Simulation summary

TiSi₂(001) (Strukturbericht C54, clean surface), surface Si atom (bonded to Si and 4 Ti, and to W of the adsorbate; 0.1 Å below the adsorbate-free surface's top heavy atom; one of 2 alike) beside intact adsorbed WCl5, coverage 0.64 per nm²
functional: r2SCAN+rVV10
remark: the thin slab distorts; the surface is metastable, as it has a lower form; at best metastable, as a reacted form is lower
d_Si-Si: 2.45 Å
Si-Ti bond length (min): 2.54 Å
length of the longest silicon–titanium bond: 2.81 Å
surface–adsorbate Si–W bond length: 2.49 Å